{"formula": "monoclinic Ir2AsO5", "sg": "C2/m", "xc": "r2SCAN+rVV10", "density [g/cm³]": 9.78, "energy above competing phases [meV/atom]": 142, "cohesive energy [eV/atom]": 4.97}
{"formula": "ScGe3As5", "sg": "R3m", "xc": "r2SCAN+rVV10", "density [g/cm³]": 5.17, "energy above competing phases [meV/atom]": 90, "cohesive energy [eV/atom]": 3.84, "states at Fermi level [per eV per atom]": 0.14}
{"formula": "orthorhombic FeWCl6 (iron tungsten chloride)", "sg": "Pmma", "xc": "r2SCAN+U+rVV10", "density [g/cm³]": 3.82}
{"formula": "MnAlZrO5", "sg": "P-1", "xc": "r2SCAN+U", "density [g/cm³]": 4.65, "energy above competing phases [meV/atom]": 36}
{"formula": "monoclinic RuCrSbO7", "sg": "P2/c", "xc": "r2SCAN+U+rVV10", "density [g/cm³]": 6.14, "energy above competing phases [meV/atom]": 61, "states at Fermi level [per eV per atom]": 0.19}
{"formula": "tetragonal WNi2Ta4Cu13S20", "sg": "P-42m", "xc": "r2SCAN+rVV10", "density [g/cm³]": 5.22, "energy above competing phases [meV/atom]": 24, "cohesive energy [eV/atom]": 4.82, "states at Fermi level [per eV per atom]": 0.09}
{"formula": "tetragonal Gd3Nb4O3 (gadolinium niobium oxide)", "sg": "I4/mmm", "xc": "r2SCAN", "density [g/cm³]": 8.69, "energy above competing phases [meV/atom]": 347, "cohesive energy [eV/atom]": 6.15, "states at Fermi level [per eV per atom]": 0.69}
{"formula": "indium vanadate-V", "xc": "r2SCAN", "density [g/cm³]": 5.79, "cohesive energy [eV/atom]": 5.30, "measured": "InVO4 (phase not stated): density 4.61 g/cm³ (crystalline phase)"}
{"formula": "monoclinic Ga2TiO2 (gallium titanium oxide)", "sg": "P2/c", "xc": "r2SCAN", "density [g/cm³]": 5.22, "energy above competing phases [meV/atom]": 70, "cohesive energy [eV/atom]": 5.13, "states at Fermi level [per eV per atom]": 0.27}
{"formula": "rhombohedral Rh2SbTe6", "sg": "R-3", "xc": "r2SCAN+rVV10", "density [g/cm³]": 7.67, "energy above competing phases [meV/atom]": 31, "cohesive energy [eV/atom]": 3.61, "states at Fermi level [per eV per atom]": 0.30}
{"formula": "orthorhombic Sc3InSe6 (scandium indium selenide)", "sg": "Pna21", "xc": "r2SCAN+rVV10", "density [g/cm³]": 4.76, "energy above competing phases [meV/atom]": 66, "cohesive energy [eV/atom]": 4.74}
{"formula": "orthorhombic Cu2ZnO3 (copper zinc oxide)", "sg": "F222", "xc": "r2SCAN+U", "density [g/cm³]": 5.97, "energy above competing phases [meV/atom]": 39}
{"formula": "rhombohedral ZnScO (zinc scandium oxide)", "sg": "R-3m", "xc": "r2SCAN", "density [g/cm³]": 4.65, "energy above competing phases [meV/atom]": 229, "cohesive energy [eV/atom]": 4.85, "states at Fermi level [per eV per atom]": 0.26}
{"formula": "TiMo2Si", "sg": "P42/mmc", "xc": "r2SCAN", "density [g/cm³]": 7.58, "energy above competing phases [meV/atom]": 40, "cohesive energy [eV/atom]": 5.61, "states at Fermi level [per eV per atom]": 0.53}
{"formula": "rhombohedral Ti15Mo6Al7 intermetallic", "sg": "R-3", "xc": "PBEsol", "density [g/cm³]": 5.62, "energy above competing phases [meV/atom]": 44, "states at Fermi level [per eV per atom]": 0.85}
{"formula": "tetragonal Co2Rh3Be2Al2 intermetallic", "sg": "I4/mmm", "xc": "r2SCAN", "density [g/cm³]": 7.95, "cohesive energy [eV/atom]": 5.20, "states at Fermi level [per eV per atom]": 0.329}
{"formula": "triclinic CaC2As2", "sg": "P-1", "xc": "r2SCAN", "density [g/cm³]": 3.90, "energy above competing phases [meV/atom]": 52, "cohesive energy [eV/atom]": 5.09, "states at Fermi level [per eV per atom]": 0.11}
{"formula": "rhombohedral InGeO", "sg": "R-3m", "xc": "r2SCAN", "density [g/cm³]": 6.77, "energy above competing phases [meV/atom]": 260, "cohesive energy [eV/atom]": 3.81, "states at Fermi level [per eV per atom]": 0.22}
{"formula": "orthorhombic Mg2HfSe4 (magnesium hafnium selenide)", "sg": "Cmmm", "xc": "r2SCAN+rVV10", "density [g/cm³]": 5.60, "energy above competing phases [meV/atom]": 23, "cohesive energy [eV/atom]": 4.50}
{"formula": "MgF2", "sg": "Pbcn", "xc": "r2SCAN", "density [g/cm³]": 3.22, "energy above competing phases [meV/atom]": 7, "cohesive energy [eV/atom]": 4.98, "measured": "MgF2 (P42/mnm): cohesive energy 4.91 eV per atom (heats of formation); MgF2 (sellaite, P42/mnm): density 3.15 g/cm³ (given as specific gravity)"}
{"formula": "hexagonal LaMg3As3 (lanthanum magnesium arsenide)", "sg": "P63mc", "xc": "r2SCAN+rVV10", "density [g/cm³]": 4.10, "cohesive energy [eV/atom]": 3.76}
{"formula": "tetragonal Hf2MnCo intermetallic", "sg": "P4/mmm", "xc": "r2SCAN", "density [g/cm³]": 12.56, "energy above competing phases [meV/atom]": 62, "cohesive energy [eV/atom]": 5.42, "states at Fermi level [per eV per atom]": 0.45}
{"formula": "monoclinic Zn3CoTaN4 (zinc cobalt tantalum nitride)", "sg": "P21/c", "xc": "r2SCAN", "density [g/cm³]": 7.23, "energy above competing phases [meV/atom]": 83, "cohesive energy [eV/atom]": 4.42, "states at Fermi level [per eV per atom]": 0.10}
{"formula": "tetragonal Nb2Fe2Y2CaSr2As2N6S", "sg": "I4/mmm", "xc": "r2SCAN", "density [g/cm³]": 5.28, "energy above competing phases [meV/atom]": 8, "cohesive energy [eV/atom]": 5.48}